{"compound": "La4Zn3Si", "space_group": "P4/mmm, no. 123", "method": "r²SCAN", "total magnetic moment per atom [μ_B/atom]": 0.00}
{"compound": "CeCrN2H", "space_group": "P4/mmm, no. 123", "method": "r²SCAN", "total magnetic moment per atom [μ_B/atom]": 0.00}
{"compound": "Hf4CoAu", "space_group": "P4/mmm", "method": "r²SCAN", "total magnetic moment per atom [μ_B/atom]": 0.00}
{"compound": "NbNiRhIr", "space_group": "Pmmm, no. 47", "method": "r²SCAN", "total magnetic moment per atom [μ_B/atom]": 0.17}
{"compound": "Ba3Ti2MoO9", "space_group": "C2/m, no. 12", "method": "r2SCAN+U", "total magnetic moment per atom [μ_B/atom]": 0.00}
{"compound": "beta-V4As3", "method": "r²SCAN", "total magnetic moment per atom [μ_B/atom]": 0.00}
{"compound": "CaLa14Y", "space_group": "P4/mmm, no. 123", "method": "r²SCAN", "total magnetic moment per atom [μ_B/atom]": 0.00}
{"compound": "BaPa(PO4)2", "space_group": "C2/c, no. 15", "method": "r²SCAN", "total magnetic moment per atom [μ_B/atom]": 0.00}
{"compound": "Ca2MnWN4", "space_group": "Pmn21, no. 31", "method": "r²SCAN", "total magnetic moment per atom [μ_B/atom]": 0.00}
{"compound": "SrNi3Ti4O12", "space_group": "Im-3", "method": "r2SCAN+U", "total magnetic moment per atom [μ_B/atom]": 0.30}
{"compound": "Zr2CoCu", "space_group": "Amm2", "method": "r²SCAN", "total magnetic moment per atom [μ_B/atom]": 0.00}
{"compound": "Fr2Gd4Cu4S9", "space_group": "C2/m, no. 12", "method": "r²SCAN", "total magnetic moment per atom [μ_B/atom]": 0.00}
{"compound": "CeRhGe3", "space_group": "I4mm, no. 107", "method": "r²SCAN", "total magnetic moment per atom [μ_B/atom]": 0.00}
{"compound": "Li3NpTi2Se6", "space_group": "C2/m, no. 12", "method": "r²SCAN", "total magnetic moment per atom [μ_B/atom]": 0.50}
{"compound": "RaMn2O3", "space_group": "Immm, no. 71", "method": "r2SCAN+U", "total magnetic moment per atom [μ_B/atom]": 0.00}
{"compound": "Cu2FeSbO6", "space_group": "Ibca, no. 73", "method": "r2SCAN+U", "total magnetic moment per atom [μ_B/atom]": 0.00}
{"compound": "RbPuGeS4", "space_group": "P-1, no. 2", "method": "r2SCAN+rVV10", "total magnetic moment per atom [μ_B/atom]": 0.71}
{"compound": "KBaUO4", "space_group": "I4mm, no. 107", "method": "r2SCAN+U", "total magnetic moment per atom [μ_B/atom]": 0.00}
{"compound": "InTiSe2", "space_group": "P-6m2, no. 187", "method": "r²SCAN", "total magnetic moment per atom [μ_B/atom]": 0.14}
{"compound": "Co2Ti3Sb(PO4)6", "space_group": "P1", "method": "r2SCAN+U", "total magnetic moment per atom [μ_B/atom]": 0.14}
{"compound": "RbGdMnTe3", "space_group": "Cmcm, no. 63", "method": "r2SCAN+rVV10", "total magnetic moment per atom [μ_B/atom]": 0.00}
{"compound": "Eu2NI", "space_group": "R-3m", "method": "r2SCAN+rVV10", "total magnetic moment per atom [μ_B/atom]": 3.50}
{"compound": "Ni3OF5", "space_group": "P2/m", "method": "r2SCAN+U", "total magnetic moment per atom [μ_B/atom]": 0.33}
{"compound": "Mg2CoIrAs2", "space_group": "Ibam, no. 72", "method": "r²SCAN", "total magnetic moment per atom [μ_B/atom]": 0.00}